First-principles data

## Sb-doped PtGe2(100)/Ge(001) interface (Sb on Ge site), 1.55×10¹⁴ per cm²
hybrid DFT (HSE06) results
remark: the contact is strongly strained; a lone dopant may differ; an idealized interface; the same calculation in r2SCAN failed its lab check
relative energy when substituting for Ge in the bulk-like region of Ge (main interface site = 0): 1.37 eV
relative energy (Ge site in the 3rd Ge atomic layer vs. main interface site): 0.57 eV
site energy w.r.t. the main interface site (substitutional, 1st Ge atomic layer): 0.00 eV
energy at the Ge site in bulk PtGe2 relative to the main interface site: 0.72 eV

## Au(001)/GaAs(001) interface with Sn on the Ga site, 1.56×10¹⁴ per cm²
DFT (r2SCAN) results
remark: a lone dopant may differ; an idealized interface; this method failed its lab check on Si and Ge
energy at the Ga site in bulk GaAs relative to the main interface site: 1.29 eV
dopant energy when replacing gallium in the seventh atomic layer on the GaAs side, referenced to the principal interface site: 1.05 eV
relative energy ΔE at the substitutional Ga site in the third atomic layer of GaAs (main interface site taken as zero): 0.53 eV
energy change on moving the impurity from the main interface site to the Ga site in the first atomic layer of GaAs: 0.00 eV

## substitutional Be on Ge or Si sites at the Si0.5Ge0.5/Si(110) interface, 1.19×10¹⁴ per cm²
DFT (r2SCAN) results
remark: the alloy is an ordered stand-in
relative energy when substituting for Si in the bulk-like region of Si (main interface site = 0): 0.58 eV
E(Si site, 5th atomic layer of Si) − E(main interface site): 0.57 eV
relative energy (Si site in the 3rd Si atomic layer vs. main interface site): 0.53 eV
site energy w.r.t. the main interface site (substitutional, 1st Si atomic layer): 0.29 eV
energy change on moving the impurity from the main interface site to the Si site in the first atomic layer of Si0.5Ge0.5: 0.19 eV
energy change on moving the impurity from the main interface site to the Ge site in the first atomic layer of Si0.5Ge0.5: 0.12 eV

## Sn in place of Si at the interface of ScSi(010) on Si(001), 1.69×10¹⁴ per cm²
DFT (r2SCAN) results
remark: an idealized interface; this method failed its lab check
energy at the Si site in bulk ScSi relative to the main interface site: 0.18 eV

## La in place of Ti at the interface of C54-TiSi2(111) on Si(001), 1.12×10¹⁴ per cm²
DFT (r2SCAN) results
remark: a lone dopant may differ; an idealized interface; this method failed its lab check
substitutional impurity energy on the Ti site in the second atomic layer of C54-TiSi2, relative to the main interface site: 0.00 eV
relative energy of a dopant substituting for Si in bulk C54 TiSi2 (main interface site = 0): 4.57 eV
relative energy of a dopant substituting for Ti in bulk C54 TiSi2 (main interface site = 0): 4.57 eV

## C-doped NiSi(212)/Si(001) interface (C on Si site), 1.69×10¹⁴ per cm²
hybrid DFT (HSE06) results
remark: another sort of site lies lower; the contact is strongly strained; an idealized interface; the same calculation in r2SCAN failed its lab check
relative energy when substituting for Si in the bulk-like region of Si (main interface site = 0): 0.34 eV
relative energy (Si site in the 3rd Si atomic layer vs. main interface site): 0.00 eV
energy at the Si site in bulk NiSi relative to the main interface site: 2.65 eV

## Sn substituting for Si at the TiN(001)/Si(001) interface, 1.35×10¹⁴ per cm²
hybrid DFT (HSE06) results
remark: an idealized interface; the same calculation in r2SCAN failed its lab check
relative energy when substituting for Si in the bulk-like region of Si (main interface site = 0): 0.45 eV
relative energy (Si site in the 3rd Si atomic layer vs. main interface site): 0.08 eV
site energy w.r.t. the main interface site (substitutional, 1st Si atomic layer): 0.00 eV

## Be substituting for Ge or Si at the Ge/Si(001) heterointerface, 1.69×10¹⁴ per cm²
DFT (r2SCAN) results
relative energy when substituting for Si in the bulk-like region of Si (main interface site = 0): 1.07 eV
energy at the substitutional site in the sixth Si atomic layer relative to the main interface site: 1.02 eV
relative energy (Si site in the 3rd Si atomic layer vs. main interface site): 0.87 eV
energy difference ΔE (substitutional site in the 2nd Si atomic plane minus main interfacial site): 0.77 eV
site energy w.r.t. the main interface site (substitutional, 1st Si atomic layer): 0.44 eV
site energy w.r.t. the main interface site (substitutional, 1st Ge atomic layer): 0.32 eV

## Mn replacing Al or Ga at the interface of Al0.25Ga0.75N grown on GaN(0001), 2.85×10¹⁴ per cm²
DFT (r2SCAN) results
energy at the Ga site in bulk Al0.25Ga0.75N relative to the main interface site: 0.02 eV

## N-doped PtSi(110)/Si(111) interface (N on Si site), 1.3×10¹⁴ per cm²
DFT (r2SCAN) results
remark: another sort of site lies lower; an idealized interface; this method failed its lab check
energy of an interstitial in bulk Si relative to the main interface site: 1.28 eV
relative energy when substituting for Si in the bulk-like region of Si (main interface site = 0): 1.54 eV
energy at the substitutional site in the sixth Si atomic layer relative to the main interface site: 1.55 eV
relative energy (Si site in the 3rd Si atomic layer vs. main interface site): 1.41 eV
energy difference ΔE (substitutional site in the 2nd Si atomic plane minus main interfacial site): 0.22 eV
site energy w.r.t. the main interface site (substitutional, 1st Si atomic layer): 0.61 eV

## P in place of As at the interface of AlAs on GaAs(001), 1.56×10¹⁴ per cm²
DFT (r2SCAN) results
energy at the As site in bulk GaAs relative to the main interface site: 0.11 eV
dopant energy when replacing arsenic in the seventh atomic layer on the GaAs side, referenced to the principal interface site: 0.11 eV
relative energy ΔE at the substitutional As site in the third atomic layer of GaAs (main interface site taken as zero): 0.11 eV
energy change on moving the impurity from the main interface site to the As site in the first atomic layer of GaAs: 0.05 eV
E(As site, 2nd AlAs atomic layer) − E(main interface site): 0.00 eV
energy at the As site in bulk AlAs relative to the main interface site: 0.00 eV

## NiSi2(001)/Si(001) interface with Co substituted for Ni, 1.69×10¹⁴ per cm²
hybrid DFT (HSE06) results
remark: an idealized interface; the same calculation in r2SCAN failed its lab check
relative energy ΔE at the substitutional Ni site in the third atomic layer of NiSi2 (main interface site taken as zero): 0.00 eV
energy at the Ni site in bulk NiSi2 relative to the main interface site: -0.17 eV

## Se on the shared Ge/Si sublattice at the interface of PtSi(110) with Si0.5Ge0.5(111), 1.25×10¹⁴ per cm²
DFT (r2SCAN) results
remark: an idealized interface; this method failed its lab check
energy at the Si site in bulk PtSi relative to the main interface site: 2.39 eV

## F as an interstitial at the interface of Al0.25Ga0.75N on GaN(0001), 2.85×10¹⁴ per cm²
hybrid DFT (HSE06) results
interstitial energy in the GaN interior with respect to the main interface site: 0.16 eV
ΔE (interface interstitial minus main interface site): 0.00 eV
interstitial energy in the Al0.25Ga0.75N interior with respect to the main interface site: 0.06 eV

## Se replacing As or P at the interface of In0.5Al0.5As grown on InP(001), 1.43×10¹⁴ per cm²
DFT (r2SCAN) results
energy at the P site in bulk InP relative to the main interface site: 0.00 eV
substitutional impurity energy on the phosphorus site in the sixth atomic plane of InP, referenced to the principal interface site: 0.00 eV
energy to move the impurity from the main interface site to the P site in the fourth atomic layer of InP: 0.00 eV
E(P site, 2nd InP atomic layer) − E(main interface site): 0.00 eV
energy change on moving the impurity from the main interface site to the As site in the first atomic layer of In0.5Al0.5As: 0.05 eV
energy at the As site in bulk In0.5Al0.5As relative to the main interface site: 0.11 eV

## Be replacing Ga or In at the interface of In0.25Ga0.75As grown on GaAs(001), 1.56×10¹⁴ per cm²
hybrid DFT (HSE06) results
energy at the Ga site in bulk GaAs relative to the main interface site: 0.09 eV
energy change on moving the impurity from the main interface site to the Ga site in the first atomic layer of GaAs: 0.04 eV
E(Ga site, 2nd In0.25Ga0.75As atomic layer) − E(main interface site): 0.00 eV
energy at the Ga site in bulk In0.25Ga0.75As relative to the main interface site: 0.00 eV